- Y₃RuAu₂ (space group P4/mmm, #123): SevenNet-0 (machine-learned potential) softest optical mode frequency at q = 0 (negative if unstable) 40.84 cm^-1
- AgCuZnSiSe4 (space group I-4), -0.5% biaxial strain in the (100) plane: PBEsol total energy per atom referenced to zero strain 0.245 meV per atom, average in-plane stress (σxx + σyy)/2 (tensile > 0) -0.356 GPa